Ta2Nb3VAsP5 (Cm) | PBEsol | D(E) averaged from about 0.4 eV below to about 0.4 eV above E_F 0.284 states/eV per atom | ΔE_mix vs. Cm Ta2Nb4AsP5 and Cm Ta2V4AsP5 15.45 meV atom⁻¹
BaCa3Ag4Sn4 (C2, No. 5) | PBEsol | D(E) averaged from about 0.4 eV below to about 0.4 eV above E_F 0.341 states/eV per atom | arithmetic mean of the Voigt and Reuss shear moduli 27.63 GPa | Young's modulus (Voigt–Reuss–Hill average) 70.56 GPa | maximum zone-centre vibrational frequency of the computational cell 173.7 cm^-1 | ΔE_mix vs. Imm2 BaAgSn and Imm2 CaAgSn 17.96 meV atom⁻¹ | Voigt-Reuss-Hill Poisson ratio ν_VRH 0.277
LaAg2Si2 (Fmmm, No. 69) | r2SCAN | D(E) averaged from about 0.4 eV below to about 0.4 eV above E_F 0.255 states/eV per atom
SrCdCu4O6 (Pmm2, No. 25), under biaxial strain of +3.6% in the (001) plane | r2SCAN+D3(BJ) | D(E) averaged from about 0.4 eV below to about 0.4 eV above E_F 0.306 states/eV per atom | strain energy E_s 24.66 meV atom⁻¹ | mean in-plane stress (negative in compression) 9.169 GPa
Cd3HgSb4As4 (R3m, No. 160), under biaxial strain of +3% in the (0001) plane | AM05 | D(E) averaged from about 0.4 eV below to about 0.4 eV above E_F 0.397 states/eV per atom | mean in-plane stress (negative in compression) 2.000 GPa
Ti3Ta2NbMo3Al3 (Cmm2) | r2SCAN | D(E) averaged from about 0.4 eV below to about 0.4 eV above E_F 0.524 states/eV per atom | maximum zone-centre vibrational frequency of the computational cell 330.4 cm^-1 | ΔE_mix vs. P4mm TiNbMoAl and P4mm TiTaMoAl 0.376 meV atom⁻¹
NbZr2Zn3 (P4/mmm) | LDA | D(E) averaged from about 0.4 eV below to about 0.4 eV above E_F 0.738 states/eV per atom
HfZr2Ti3Nb3Pd3 (Cmm2, No. 35) | r2SCAN | D(E) averaged from about 0.4 eV below to about 0.4 eV above E_F 0.919 states/eV per atom | maximum zone-centre vibrational frequency of the computational cell 248.9 cm^-1 | ΔE_mix vs. P4mm HfTiNbPd and P4mm ZrTiNbPd 0.440 meV atom⁻¹
NbS2 (niobium disulphide) (P63/mmc, No. 194) | r2SCAN+D3(BJ) | D(E) averaged from about 0.4 eV below to about 0.4 eV above E_F 0.583 states/eV per atom
A15 W3Si | r2SCAN | D(E) averaged from about 0.4 eV below to about 0.4 eV above E_F 0.405 states/eV per atom | maximum zone-centre vibrational frequency of the computational cell 331.4 cm^-1
Ca6MgCd3Ga2 (I4mm, No. 107) | r2SCAN | D(E) averaged from about 0.4 eV below to about 0.4 eV above E_F 0.572 states/eV per atom
Ca2LaAlO (P4/mmm, No. 123) | LDA | D(E) averaged from about 0.4 eV below to about 0.4 eV above E_F 0.405 states/eV per atom
Zr3Sc3Ru2Au4 (I4/mmm, No. 139) | r2SCAN | D(E) averaged from about 0.4 eV below to about 0.4 eV above E_F 0.718 states/eV per atom | arithmetic mean of the Voigt and Reuss shear moduli 44.96 GPa | Young's modulus (Voigt–Reuss–Hill average) 122.1 GPa | stiffness matrix element C11 201.2 GPa | stiffness matrix element C12 111.0 GPa | stiffness matrix element C13 118.2 GPa
TiNi4Ga (C2/m, No. 12) | HSE06 (remark: doubtful: the average over energy may be far from the value at the Fermi level itself, and can even change the other way) | D(E) averaged from about 0.4 eV below to about 0.4 eV above E_F 0.390 states/eV per atom
TaRh3 (R-3m, No. 166) | mBEEF | D(E) averaged from about 0.4 eV below to about 0.4 eV above E_F 0.471 states/eV per atom
CoPdNi4 (P2/m) | r2SCAN (remark: doubtful: the cells may be in different spin or electronic states, so their differences needn't come from the stated change) | D(E) averaged from about 0.4 eV below to about 0.4 eV above E_F 1.076 states/eV per atom | spin polarisation in the vicinity of the Fermi level -75.89 % | highest spin moment of any atom 2.134 μ_B